Simulation summary

We ran optB88-vdW//rev-vdW-DF2 on Ir(CH₂CHCH₂)₂* dissociation to Ir(CH₂CHCH₂)(CH₂CHCH)* + H* on the IrAl(110) surface exposing both Al and Ir (remark: this method puts whole depositions too far uphill; a bond is so stretched that an adsorbate may be little more than its pieces) and found that its ΔE_rxn (species adsorbed separately) is -0.94 eV.

When the reaction O-H* + Ru(tmm)(CO)3 → O-Ru(CO)3(tmm·H)* (Ru(tmm)(CO)3 = tricarbonyl(trimethylenemethane)ruthenium) at a full inhibitor layer of 1,2,4-triazole (bound by triazole + OH* → C2H2N3* + H2O; 3.4 per nm²) on a-SiO₂ (4.1 OH/nm²) (1.45 nm² supercell, gas pressure 10 Pa) is calculated with transition-state theory on optB88-vdW//r2SCAN+rVV10 (remark: not checked against measurements; an unconfirmed saddle; one patch of a glass that a learned potential made; the slab has a lower form; with estimated vibrations), the log10[k(250 °C)/s⁻¹] for the adsorbed precursor state reacting is -7.2.

When an O atom (bonded to 1 In, 1 Ga and 1 Zn; to 2 In, 1 Ga and 1 Zn without the defect; 3.30 Å from the defect) at interstitial H (charge -1; as a hydroxyl; nearest metals In at 2.6 Å, In at 2.7 Å, In at 2.8 Å, In at 2.8 Å and Zn at 3.1 Å) in a-InGaZnO (In:Ga:Zn = 4:2:3) is calculated with DFT (r2SCAN) (remark: such values missed their lab check; a learned potential made the glass; it may ionize in a larger cell; metals trap two of the electrons, and in HSE06 such forms are almost never as stable as charge +1; includes a lasting rearrangement of the glass), the ¹⁷O NMR quadrupolar coupling parameter C_Q is 4.70 MHz and the electric-field-gradient (EFG) asymmetry η is 0.23.

When a Zn atom (bonded to 4 O; to 5 O without the defect; 2.42 Å from the defect) at an O vacancy holding two H (charge 0; as two H on metals; the missing O was bonded to 1 In, 2 Ga and 1 Zn; nearest metals Ga at 1.8 Å, Ga at 2.1 Å, In at 2.1 Å, Zn at 2.6 Å and Zn at 3.6 Å) in a-InGaZnO (In:Ga:Zn = 1:2:1) is calculated with DFT (r2SCAN) (remark: not checked against measurements; a learned potential made the glass; with the core hole its sign may differ), the Zn 1s binding energy shift without final-state effects, relative to the Zn average in the defect-free film is 0.24 eV and the initial-state Zn 1s core-level binding energy shift relative to the same atom in the defect-free structure is 0.38 eV.

We ran detailed balance with unit sticking on optB88-vdW//rev-vdW-DF2 on Si-terminated hexagonal MoSi₂(101̄1) with adsorbed MoO₂Br (remark: the same calculation in rev-vdW-DF2 missed its lab check on binding energies) and found that its log10(k_des/s⁻¹) at 200 °C is -31.5, its log10(k_des/s⁻¹) at 300 °C is -22.7 and its log10(k_des/s⁻¹) at 400 °C is -16.6.

We ran B2GP-PLYP-D3(BJ)//ωB97X-D3(BJ) on the gas-phase dissociative ionization e⁻ + MoCl3(NCMe) → MoCl2(NCMe) + Cl⁺ + 2 e⁻ (NCMe: acetonitrile) (remark: not checked against measurements) and found that its thermochemical reaction threshold ΔE(0 K) is 15.84 eV.

When a Ga atom (neighbours O at 1.82, 1.86, 1.91, 2.06 and 2.15 Å; nearest metal Zn at 2.66 Å) in a-InGaZnO (In:Ga:Zn = 2:1:3) (melt-quench model no. 2, without defects) is calculated with r2SCAN ΔSCF (remark: not checked against measurements; a learned potential made the glass), the Ga 2p core-level binding energy shift relative to the Ga average in the defect-free film is -0.11 eV.

We ran DFT-PBEsol on a rutile TiO₂ supercell (16 formula units) with 1 La and 1 Ta substituting for Ti atoms (lowest in energy of the arrangements tried, cell shape and volume relaxed, space group P1) (remark: not checked against measurements; the rutile cell is partly reconstructed; the rutile cell can't hold a distortion that may lower it) and found that its computed energy gap is 2.03 eV.

We ran DFT (r2SCAN) on an O atom (bonded to 2 In and 2 Ga at 1.89 to 2.21 Å) in amorphous InGaZnO4 (cooled at 270 K/ps) (defect-free, quenched sample 4) (remark: such values missed their lab check; a learned potential made the glass) and found that its ¹⁷O NMR quadrupolar coupling parameter C_Q is -0.91 MHz and its electric-field-gradient (EFG) asymmetry η is 0.80.

When the reaction GeI₃(g) + e⁻ → GeI₂(g) + I⁻(g) is calculated with PBE0-D3(BJ)//ωB97X-D3(BJ) (remark: not checked against measurements), the thermochemical reaction threshold ΔE(0 K) is -1.76 eV.

When interstitial P in monoclinic HfO2 [P21/c] (in the lowest form on its migration path) is calculated with hybrid DFT (HSE06) (remark: not checked against measurements), the lowest eigenvalue of the elastic dipole tensor in charge state -1, with the Fermi level at the VBM (positive for lattice expansion) is 2.6 eV, the middle principal elastic dipole moment at charge -1, Fermi level at VBM (sign convention: positive expands the crystal) is 14.4 eV and the largest principal value of the elastic dipole tensor in charge state -1 with the Fermi level at the VBM (positive for lattice expansion) is 26.0 eV.

When cleavage along a (0001) plane doped with Si at Co sites in Co (cobalt) [P6₃/mmc, no. 194] (silicon sheet concentration 4.78/nm², equivalent to 1 in every 4 primitive planar cells, neutral supercell, split at an interlayer distance of 1.98 Å) is calculated with r2SCAN on rescaled PBEsol geometries (remark: the same calculation in PBEsol missed its lab check), the change in relaxed cleavage energy per silicon atom (energy of segregation from the crystal to the cleaved surface, negative means embrittlement) is -0.58 eV and the relative change in relaxed work of separation with respect to the pure crystal is -10.1 %.